With r²SCAN, we obtain for La3Pt4Si2 (space group C2/m, #12) a small-sphere absorption in water over the 400–700 nm range of 20 μm²/μm³ and a small-sphere absorption in water over the 700–1350 nm range of 5.5 μm²/μm³. With r2SCAN+rVV10, we obtain for CdIn6Cl8 (space group R-3, #148) a conduction-band density-of-states effective mass of 5.2 m_e, an effective DOS Nc (T = 300 K) of 2.9e+20 per cm³, a gap to the next-higher conduction band of 0.10 eV, a hole mass of 1.8 m_e, an effective hole mass for density of states calculations of 6.1 m_e and a NV (300 K) of 3.7e+20 per cm³. With r²SCAN, we obtain for BaMgAl (space group C2/m) a dNN(Al–Al) of 2.73 Å, a nearest-neighbour bond length d(Mg–Al) of 2.85 Å and a nearest-neighbour bond length d(Ba–Al) of 3.58 Å. With HSE, we obtain for NaMoSiO5 (space group C2/c, #15) a magnitude of the largest Mo magnetic moment within atomic spheres of 0.53 Bohr magnetons. Calculations on Ca2CuAlO5 (space group Ima2, #46) with r²SCAN yield a modulus of rigidity of 69.5 GPa, a Young's modulus of 179 GPa, a ν of 0.29, a crystallographic density Dx of 3.98 g cm⁻³, an inverse volume compressibility of 141 GPa and an A^U of 0.16. Calculations on Li3SmSb2 (space group P-3m1, #164) with r²SCAN yield an elastic stiffness constant C11 of 101 GPa, an elastic stiffness constant C12 of 18.2 GPa, an elastic stiffness constant C13 of 20.1 GPa, an elastic stiffness constant C33 of 93.1 GPa, an elastic stiffness constant C44 of 36.8 GPa and an elastic stiffness constant C14 of -16.9 GPa. With r²SCAN, we obtain for Cs2KAm2Si4O14 (space group Cmmm, #65) a PDOS(EF) of americium 6d orbitals per eV per atom of Am of 0.004, a PDOS(EF) of americium 5f orbitals per eV per atom of Am of 0.28, a PDOS(EF) of silicon 3p orbitals per eV per atom of Si of 0.001 and a PDOS(EF) of oxygen 2p orbitals per eV per atom of O of 0.012. With r2SCAN+rVV10, we obtain for Tl2AgCuSe4 (space group I-4, #82) a PDOS(EF) of thallium 6s orbitals per eV per atom of Tl of 0.00, a PDOS(EF) of thallium 6p orbitals per eV per atom of Tl of 0.001, a PDOS(EF) of silver 4d orbitals per eV per atom of Ag of 0.009, a PDOS(EF) of copper 3d orbitals per eV per atom of Cu of 0.028 and a PDOS(EF) of selenium 4p orbitals per eV per atom of Se of 0.018.